First-principles data

With transition-state theory on r²SCAN+rVV10 (no better than guessing on published processes), we obtain for the initial uptake of tetrakis(dimethylamido)zirconium after the inhibitor butanethiol (100 Pa; a full layer wherever it stays) on pair of bare Cu(111) and, as its reference, amorphous SiO2 with 4.1 OH/nm² (precursor at 10 Pa) (remark: this method missed its lab check on sticking probabilities; first steps on ideal surfaces, not a film's selectivity; one patch of a glass that a learned potential made; the limits are for a further step that takes 1 s or no time; the slab has a lower form; this approach missed its lab check on selectivity; uptake on Cu(111) is rough; uptake on SiO2 may be too high) a lower limit of log_10[R_uptake(Cu(111))/R_uptake(SiO2)] at 150 °C of -41.8, a lower limit of log_10[R_uptake(Cu(111))/R_uptake(SiO2)] at 250 °C of -35.4, an upper limit of log10 of the uptake rate on Cu(111) over that on SiO2 at 150 °C of -39.6 and an upper limit of log10 of the uptake rate on Cu(111) over that on SiO2 at 250 °C of -33.7.